{"compound": "WZrSb₂Cl₂", "space_group": "P6̄m2, no. 187", "method": "rev-vdW-DF2", "density of states within about 0.4 eV of the Fermi level [states/eV per atom]": 0.446}
{"compound": "ordered Hf₀.₂Ti₀.₈N", "space_group": "R3̄m, no. 166", "system": "O atom occupying a N lattice site (O(N)) (site 2 of 3), 20% O substitution", "method": "r2SCAN", "density of states within about 0.4 eV of the Fermi level [states/eV per atom]": 0.427}
{"compound": "ordered NbS₁.₅Te₀.₅", "space_group": "Pmn2₁, no. 31", "system": "neutral Nb monovacancy (V(Nb)) (5-fold site), supercell of 24 atoms", "method": "PBE+D3(BJ)", "density of states within about 0.4 eV of the Fermi level [states/eV per atom]": 0.476}
{"compound": "Ti2GeSi3", "space_group": "C2", "system": "As substituting for Si (next to 5 Si and 5 Ti), 16.7% As", "method": "LDA", "density of states within about 0.4 eV of the Fermi level [states/eV per atom]": 0.331}